First-principles data

With LDA, we obtain for MgZn5SeTe5 (P3m1) a formation energy of -0.39 eV per atom.
Calculations on ilmenite-type MgGeO$_{3}$ (R$\bar{3}$, No. 148) (uniaxially strained by -1.5% along [1$\bar{1}$00]) with optPBE-vdW yield an energy relative to the unstrained cell of 2.144 meV/atom and a uniaxial stress, positive in tension of -4.259 GPa.
With GGA-PBEsol, we obtain for orthorhombic Fe$_{7}$Co (Pmmm, No. 47) (cell parameters taken from Fe$_{7}$Pt) a mean distance to the nearest neighbour of 2.470 Å and a mean distance from the Co site to its 14 nearest neighbours of 2.645 Å.
Calculations on orthorhombic LaZn$_{2}$In (Cmcm, No. 63) with r²SCAN yield a volume of 22.2 Å³ per atom.
With WC, we obtain for orthorhombic Pb$_{2}$Cd$_{2}$S$_{3}$Se (Pmm2, No. 25) a volume of 30.2 Å³ per atom.
With r²SCAN, we obtain for tetragonal Co$_{2}$Pd$_{2}$Fe (I4mm, No. 107) (remark: doubtful: it relaxed to a cell whose proportions differ from the given one's by over 8%) a lowest optical phonon at the zone centre (negative if imaginary) of 105.5 cm⁻¹.
Calculations on tetragonal CaCu$_{2}$As$_{2}$ (P4/nmm, No. 129) with GGA-PBEsol yield a density of states within about 0.2 eV of the Fermi level of 0.268 states/eV per atom.
Calculations on monoclinic Ni$_{6}$Ga$_{2}$In (C2/m, No. 12) (cell parameters taken from Ni$_{6}$Ga$_{2}$Al) with HSEsol yield a density of states within about 0.2 eV of the Fermi level of 0.399 states/eV per atom.
Calculations on cubic Fr$_{2}$TeCl$_{6}$ (Fm$\bar{3}$m, No. 225) ((110) biaxial strain, ε = +2.4%) with LAK yield a volume of 34.2 Å³ per atom.
With r²SCAN, we obtain for brookite TiO2 (Pbca) a lattice constant a of 5.152 Å, a lattice constant b of 9.193 Å, a lattice constant c of 5.458 Å, a density of 4.104 g/cm³, a mean distance to the nearest neighbour of 1.890 Å and a shortest distance from Ti to its first shell of neighbours of 1.872 Å. In the lab, TiO2 (Pbca) shows a = 9.19 Å (oP24, on the paper's own axes) and a density of 4.133 g/cm³ (brookite).
Calculations on triclinic C$_{8}$H$_{9}$NSe (P$\bar{1}$, No. 2) (under 0.5 GPa) with rVV10 yield a lowest optical phonon at the zone centre (negative if imaginary) of 50.51 cm⁻¹.
Calculations on tetragonal Pt$_{5}$Cu (P4/mmm, No. 123) with r²SCAN yield an elastic constant C33 of 299.3 GPa, an elastic constant C44 of 64.29 GPa, a Poisson's ratio (Hill average) of 0.389, a longitudinal speed of sound in a polycrystal of 4.120 km/s, a transverse speed of sound in a polycrystal of 1.753 km/s and an elastic Debye temperature of 241.0 K.